| Formula | Space group | Functional | Result |
|---|---|---|---|
| Mg₃PdGa₃Si₂ | #189 | r²SCAN | permittivity at 633 nm (ε1) 3.5; permittivity at 633 nm (ε2) 36 |
| Mg2CuIn3 | Cmcm | r²SCAN | reflectance (450 nm) 80 %; reflectance (550 nm) 81 %; reflectance (633 nm) 82 %; reflectance (650 nm) 82 % |
| Li₂PuMo₂O₁₀ | #2 | r2SCAN+U | sizes of spin moments (with spin-orbit coupling, Pu) 1.53 μB; net spin moment (with spin-orbit coupling) 1.87 μB per formula unit |
| PdAg₂Al₆ | #71 | r²SCAN | nearest neighbours (Pd–Al) 2.54 Å; nearest neighbours (Ag–Al) 2.62 Å |
| TiAuIn | #194 | r²SCAN | states at the Fermi level 0.42 per eV per atom |
| ErAsTe | Pnma | r²SCAN | electrons per atom (filled shells, Er 5d) 2.1; electrons per atom (filled shells, As 4s) 1.7; band centre from the valence band top (filled shells, As 4s) -10.79 eV; electrons per atom (filled shells, As 4p) 3.4; band centre from the valence band top (filled shells, As 4p) -3.17 eV; electrons per atom (filled shells, Te 5s) 1.7 |
| VMn₂Rh | #123 | r²SCAN | shear modulus 87.8 GPa; Young's modulus 220 GPa; Poisson ratio 0.25; density 7.97 g/cm³; hydrostatic bulk modulus 147 GPa; universal anisotropy index 0.25 |
| NaCuTiO₃ | #62 | r2SCAN shifted to the HSE06 gap | onset of direct absorption at 1 per μm 3.26 eV; computed onset above band gap 0.32 eV; onset of direct absorption at 10 per μm 3.59 eV; direct absorption at 589 nm 0.00 per μm; efficiency of an ideal solar cell 0.5 μm thick by direct absorption 2.3 % |